Computed values

At the optB86b-vdW level, Y$_{2}$AlN$_{3}$ (Immm, #71) (+1.6% biaxial strain in the (010) plane) shows an elastic strain energy of 6.863 meV/atom and a ⟨σ$_{∥}$⟩ (tension positive) of 5.485 GPa.